Simulation summary

crystal  space group  theory  result
YSc2InO  P4/mmm, No. 123  r2SCAN meta-GGA  ρλ product along the least favorable axis 13.9 ×10⁻¹⁶ Ω m²
Mo2RhIr5  Amm2, No. 38  r2SCAN meta-GGA  shortest Ir–Ir distance 2.70 Å; nearest-neighbour Mo–Ir distance 2.70 Å; nearest-neighbour Mo–Rh distance 2.70 Å; nearest-neighbour Rh–Ir distance 2.70 Å
YAg2Au4Al  R-3m  r2SCAN meta-GGA  DOS(EF) 0.26 per eV per atom
Pd2SnTe  P-6m2, No. 187  r2SCAN meta-GGA  colour parameter L* 81; redness (a*) 2; b* value 5; C* (CIELAB color) 5
Sr3Pd4Sn4  C2/m, No. 12  r2SCAN meta-GGA  width of the photon-energy range with hyperbolic dispersion 0.00 eV; average interband ε₂ between 800 and 2500 nm 30
FeNi2P  Pnma, No. 62  r2SCAN meta-GGA  Fe 3d orbital occupancy per atom 6.6; normalized first moment of the occupied Fe 3d projected density of states about EF -3.21 eV; Ni 3d orbital occupancy per atom 8.9; normalized first moment of the occupied Ni 3d projected density of states about EF -2.50 eV; P 3p orbital occupancy per atom 3.9; normalized first moment of the occupied P 3p projected density of states about EF -6.07 eV
monoclinic double perovskite Sr2LuTaO6  -  r2SCAN meta-GGA  ΔHf -3.48 eV per atom
KH2PO2  C2/c, No. 15  r2SCAN meta-GGA  second-order elastic constant C46 -0.9 GPa
CeUCl6  P-6, No. 174  HSE06 hybrid DFT  calculated electronic band gap 2.54 eV
RbCuAuBr6  P1, No. 1  r²SCAN+rVV10 shifted to the HSE06 gap  calculated absorption onset relative to the band gap 0.17 eV; E_onset (direct absorption, α = 10/μm) 2.19 eV; ideal solar conversion efficiency of a 0.5 micron thick PV cell without phonon-assisted absorption 19.6 %
C7H11KO9S  P-1, No. 2  r²SCAN+rVV10  K 3p orbital occupancy per atom 6.0; band center ε_3p − E_VBM of occupied K states -11.33 eV; H 1s orbital occupancy per atom 0.5; band center ε_1s − E_VBM of occupied H states -6.82 eV; C 2p orbital occupancy per atom 2.7; band center ε_2p − E_VBM of occupied C states -5.02 eV
SrBSe3  P2_1/c, No. 14  r²SCAN+rVV10  energy separation between the two highest valence bands 0.00 eV